We ran DD-PBE0 on HSE06 geometries on substitutional tungsten (WGe) in Ge (at the measured lattice, charge 0, spin 1, about Td symmetry, nucleus: W with 4 Ge at 2.48 Å, part of the defect and with the most spin) and found that its N↑ − N↓ in the atom's Voronoi cell is 1.602 electrons.

When an O atom (in C4H10AlO; bonded to C and Al, and to Al of the surface) of the adsorbed product of the step O-H* + AlMe2(OiPr) → O-AlMe(OiPr)* + CH4 on chlorinated α-Al2O3(0001) slab with a terminal Cl density of 5.1 nm⁻² and a bridging OH density of 5.1 nm⁻² (adsorbed at an areal density of 0.73/nm²) is calculated with r2SCAN ΔSCF on r2SCAN+rVV10 geometries (remark: not checked against measurements; the product may have lower forms), the O 1s core-electron binding energy shift (ΔCEBE) from O bonded to both C and Al in an isolated (CH3)2AlOCH(CH3)2 molecule is 1.88 eV, the initial-state part of the O 1s shift (relative to O bonded to C and Al in gaseous AlMe2(OiPr)) is 2.92 eV and the final-state (screening) part of the O 1s shift (relative to O bonded to C and Al in gaseous AlMe2(OiPr)) is -1.04 eV.

We ran harmonic transition-state theory on RPBE//rev-vdW-DF2 on the reaction Mo((CH3)3CN)2(N(CH3)2)2* → Mo(CH3C(CH2)(CH3)N)((CH3)3CN)(N(CH3)2)2* + H* on Mo(110) precovered with 2.3 (CH3)3CN per nm² (cell cross-section 1.75 nm^2) (remark: may be too fast, as any rise to the separated fragments isn't counted; the reactant is unbound in this method, so this means little) and found that its log10 kf(200 °C) in s⁻¹ is 3.1, its log10 kf(300 °C) in s⁻¹ is 4.9 and its log10 kf(400 °C) in s⁻¹ is 6.2.

When Cu randomly substituted for Ta in Ta in Im-3m (3.0 defects per 100 lattice sites) is calculated with PBEsol, the smallest nearest-neighbour separation between copper atoms is 2.72 Å, the closest Cu···Ta contact is 2.77 Å and the smallest nearest-neighbour separation between tantalum atoms is 2.77 Å.

When a Cl atom (in Cl2Si; bonded to Si) of the adsorbed product of the step SiCl3* → SiCl2* + Cl* (earlier: Si2Cl6 dissociates at its bond to SiCl3; SiCl3 = trichlorosilyl) on HfO2(-111) (monoclinic, clean surface) (adsorbed at an areal density of 0.76/nm²) is calculated with r2SCAN+rVV10 (remark: the product may have lower forms), the interatomic distance between bonded Cl and Si atoms is 2.00 Å and the height h above the top non-H atom of the adsorbate-free slab is 2.9 Å.

When tetragonal (P42/nmc) Hf0.25Zr0.75O2 with Sr on 6.25% of the cation sites and compensating vacancies on 3.12% of the O sites (stress-free, one quasi-random Zr23Hf7Sr2O62 cell) is calculated with r2SCAN+rVV10 (remark: the tetragonal cell is distorted, and is tetragonal only on average; nearer to cubic than to tetragonal), the average effective coordination number of O is 3.4 and the average bond length of O is 2.153 Å.

We ran r2SCAN+rVV10 on a free-standing HfO2 slab (parent phase: monoclinic P21/c, orientation: (001), cation layers: 6) (2×1 cell, bare, 2 Nd on Hf sites and 1 O vacancy per 53 Å² cell, dopants in the middle layers) (remark: not checked against measurements; the doped film is only metastable) and found that its mean change on doping in the bond vectors of cation layer 1, counted from the surface, mean of both faces is 0.08 Å, its mean change on doping in the bond vectors of cation layer 2, counted from the surface, mean of both faces is 0.14 Å and its mean change on doping in the bond vectors of cation layer 3, counted from the surface, mean of both faces is 0.40 Å.

We ran r2SCAN on HSE06 geometries on tantalum replacing zirconium adjacent to chlorine replacing oxygen (TaZr–ClO) in monoclinic ZrO2 in P21/c (charge -1, spin 1/2, on the O site with 3 Zr at a mean 2.09 Å, about C1 symmetry, nucleus: Ta with 6 O at 2.09 to 2.32 Å and 1 Cl at 2.39 Å, part of the defect and with the most spin) (remark: this charge is never the stable one) and found that its N↑ − N↓ in the atom's Voronoi cell is 0.670 electrons.

We ran HSE06 on B on Al's site next to Ge on Al's site in wurtzite AlN in P63mc (charge 0, spin 1/2, about C1 symmetry, nucleus: N with 3 Al at 1.85 to 1.89 Å and 1 Ge at 2.03 Å, 2.03 Å from the atom with the most spin) (remark: this charge is never the stable one) and found that its smallest-magnitude principal value of the ¹⁴N hyperfine tensor is 74.2 MHz, its ¹⁴N HFC principal value Aii (second largest in magnitude) is 74.5 MHz, its principal ¹⁴N hyperfine coupling constant of largest magnitude is 97.7 MHz and its core-polarization contribution to the ¹⁴N isotropic hyperfine coupling constant is -6.55 MHz.

We ran HSE06 on an O vacancy in amorphous In-Sn oxide (In:Sn = 1:1) (mean over 3 sites with 1 In + 3 Sn around the O site, Fermi level at the conduction band minimum, against ½O2) (remark: a learned potential made the glass; not checked against measurements) and found that its formation energy of the defect in the +2 charge state is 2.15 eV.

When the reaction SiHN(C(CH3)(NCH3))(CH3)* → Me-amd* + SiH* on Co/Si-terminated CoSi2(110) (Me-amd: N,N'-dimethylacetamidinate) is calculated with r2SCAN+rVV10//rev-vdW-DF2 (remark: not checked against measurements), the reaction energy relative to isolated adsorbed species, without coadsorbate interactions is -0.79 eV.

When the reaction Rh(C2H4)2(acac)* → Rh(C2H4)2* + acac* on Rh(211) precovered with 5.6 Al per nm² (1.78 nm² cell, acac: acetylacetonate) is calculated with rev-vdW-DF2 (remark: this method missed its lab check on clean surfaces' barriers; it binds differently on the clean surface), the change in apparent activation energy relative to the clean surface, both measured from the gas phase is -0.28 eV.